First-principles data

- hexagonal ThBeGe [P6_3/mmc, No. 194], wavelength: 633, thickness: 10: r2SCAN+rVV10, from the optical spectrum Drude plasma frequency 3.14 eV
- orthorhombic La2MgO4 [Cmce, No. 64]: DFT-LDA magnetization M 0.00 μ_B/atom
- TiCo2Ni [P4/mmm]: DFT (r2SCAN) rms electron velocity at the Fermi level 3.57 10⁵ m/s, difference in squared plasma frequency (majority spin minus minority spin) -6.3 eV²
- trigonal Mg2Zn2Ta2O9 [P-3c1, No. 165]: hybrid DFT (HSE06) calculated minimum vertical gap between the valence and conduction bands 5.73 eV
- α-cristobalite GeO2 [P4_12_12, No. 92], temperature: 300: DFT (r2SCAN) lattice contribution to the thermal conductivity at 300 K, maximized over direction (Boltzmann equation, r2SCAN functional) 9.30 W/m·K, r2SCAN BTE phonon thermal conductivity κph in the direction of poorest heat conduction at 300 K 5.49 W/m·K, ratio of κL in the most conductive direction to that in the least conductive at 300 K (Boltzmann transport, r²SCAN) 1.69, average lattice thermal conductivity κL at 300 K without isotope scattering (Boltzmann transport equation, r2SCAN) 6.83 W/m·K, mean fractional phonon linewidth ⟨Γ/ω⟩ at T = 300 K from r²SCAN 2.0 %, Γ_4ph/Γ_total of heat-carrying phonons at 300 K (r2SCAN, BTE) 34 %
- LiCaN [Pnma]: DFT (r2SCAN) volume per atom 14.1 Å^3/atom
- trigonal LiBF3(BF4) [P3, No. 143]: hybrid DFT (HSE06) calculated minimum vertical gap between the valence and conduction bands 9.84 eV
- hexagonal AcZn3N3 [P6_3/mmc, No. 194]: hybrid DFT (HSE06) calculated minimum vertical gap between the valence and conduction bands 1.52 eV, density 7.88 g/cm³
- orthorhombic Ca6GeN2Se [Cmmm, No. 65]: DFT (r2SCAN) magnetization M 0.00 μ_B/atom
- Sn(SCN)2 [P-1]: r2SCAN+rVV10 density 2.86 g/cm³, energy relative to the most stable decomposition products 360 meV atom⁻¹, cohesion energy 4.82 eV/atom
- orthorhombic Cs2AuSn2 [Cmcm, No. 63]: DFT (r2SCAN) density 5.11 g/cm³, energy relative to the most stable decomposition products 244 meV atom⁻¹, cohesion energy 2.44 eV/atom, density of states at the Fermi level 0.49 per eV per atom
- cubic CaPdSb [F-43m, No. 216]: DFT (r2SCAN) photon-energy span of the optically clear window above the lowest-lying plasmon mode 0.00 eV, width of the photon-energy interval showing hyperbolic behaviour 0.00 eV, CIE 1976 a,b chroma 25, L* 51, colour coordinate a* -12, CIE b* -22